Calculations on tetragonal zircon bismuth vanadium tetraoxide (I4₁/amd) (ε_[001] = +0.75%, uniaxial) with HSE06 yield a mean transverse strain ε_trans of -0.275 %. With r2SCAN, we obtain for Sc2TiZnN (P4/mmm) (-3% uniaxial strain along [001]) a mean transverse strain ε_trans of 0.670 %. With r2SCAN, we obtain for higher manganese silicide Mn₄Si₇ (ε_[001] = -1.6%, uniaxial) a mean transverse strain ε_trans of 0.323 %. Calculations on CaAuAs (P-6m2) (+1.2% uniaxial strain along [1-100]) with r2SCAN yield a mean transverse strain ε_trans of -0.400 %. Calculations on tetragonal Ga₇N₅P₂ (I-4m2) (ε_[001] = -1%, uniaxial) with r2SCAN yield a mean transverse strain ε_trans of 0.345 %. Calculations on hexagonal AuMgBa (P-62m) (ε_[11-20] = +3%, uniaxial) with r2SCAN yield a mean transverse strain ε_trans of -1.349 %. With HSE06, we obtain for 3R-copper aluminum dioxide (ε_[0001] = -2%, uniaxial) a mean transverse strain ε_trans of 0.499 %. With PBEsol, we obtain for AlB2-type PuB2 (P6/mmm) (+3% uniaxial strain along [0001]) (remark: not the ground state) a mean transverse strain ε_trans of -0.726 %.